Calculated properties

ordered Si0.375Ge0.625 (space group P-43m, No. 215) by GFN1-xTB (tight binding) -> shear modulus (Hill average) 37.81 GPa, Young's modulus (Hill average) 96.92 GPa, elastic constant C11 111.5 GPa, elastic constant C12 55.22 GPa, elastic constant C44 46.11 GPa, Poisson's ratio (Hill average) 0.282
GeSi2 (space group Imma, No. 74), pressure: 1.5 GPa by PET-OMat-S (machine-learned potential) (remark: without LO-TO splitting) -> highest zone-center phonon 499 cm⁻¹
InAl2As2Sb (space group Imm2, No. 44), uniaxial strain ∥ [001]: -2% by r2SCAN -> longest distance from In to its first shell of neighbours 2.760 Å, mean transverse strain 0.679 %
gamma-Y2Si2O7, (001) plane strained biaxially by -1.5% by PBEsol -> lattice constant a 4.637 Å, lattice constant b 10.66 Å, lattice constant c 5.660 Å, density 4.134 g/cm³, mean distance to the nearest neighbour 1.738 Å, shortest distance from O to its first shell of neighbours 1.625 Å; vs observed: unstrained Y2Si2O7 (γ, P21/c): density = 4.04 g/cm³ (theoretical (X-ray) density)
Mn2PtPd2Ni3 (space group Pmm2, No. 25) by PET-OMat-S (machine-learned potential) -> lowest optical phonon at the zone centre (negative if imaginary) 103.6 cm⁻¹
HfSTe, free-standing 2D crystal by r2SCAN -> density of states within about 0.2 eV of the Fermi level 0.085 states/eV per atom
GeSiN2O (space group P21, No. 4), uniaxial strain ∥ [010]: +2%, transverse dimensions constant by HSE06@PBE -> theoretical band gap 5.08 eV
ordered Sn0.125Si0.375Ge0.5 (space group Amm2, No. 38), +2.4% equibiaxial strain in (010), other strain components zero by GFN1-xTB (tight binding) (remark: doubtful: the gap is so narrow that the bands may be crossed or inverted) -> theoretical smallest direct gap 0.062 eV